DFT results

Sr₃Ni₂H₉ (I4/mmm, tetragonal) by r²SCAN -> mass that the first step gives off as H2 0.09 %
LiCaH (P4/nmm) by r²SCAN -> mass that the first step gives off as H2 2.10 %
MgNi₃H₆ (R3̄m, rhombohedral) by r²SCAN -> mass that the first step gives off as H2 1.46 %
KLiBeH₄ (P6₃, hexagonal) by r²SCAN -> mass that the first step gives off as H2 1.71 %
Na₂NbH₆ (I4/mmm, tetragonal) by r²SCAN -> mass that the first step gives off as H2 0.70 %